Computed values

a molecule of N₂ occupying an interstice of a low-density amorphous InGaZnO₄ network (mass density 4.75 g/cm³) (relative to gas-phase N₂ with the Fermi level at the bottom of the conduction band, in the configuration beside a void that for defect charge 0 is molecular N₂, one nitrogen atom bonded to no metal and the other to zinc at 2.39 Å) was studied in hybrid DFT (HSE06) (remark: a learned potential made the glass; not checked against measurements; without dispersion; one site in one model), where its energy required to form the defect in charge state 0 equals -0.12 eV. Within r²SCAN+rVV10//rev-vdW-DF2, Rh(CH₂CHCH₂)(CO) adsorbate on Si-terminated RhSi(011) with the MnP structure (lattice axes b < a < c) (remark: the same calculation in rev-vdW-DF2 missed its lab check) is found to have a formation energy ΔEf with respect to solid rhodium and gaseous CH₄, H₂O and H₂ of 3.55 eV.